Simulation summary

compound; functional; adsorption energy of oxygen at a coverage of 1/4 ML [eV]; O adsorption energy (θ = 1/4 → 1/2 ML) [eV]; O adsorption energy (θ = 1/2 → 1 ML) [eV]; surface-normal vibrational wavenumber of O at 1/4 ML [cm-1]
O on 2 ML Cu/V(110); PET-MAD (a learned potential); -3.19; -1.86; -0.124; 258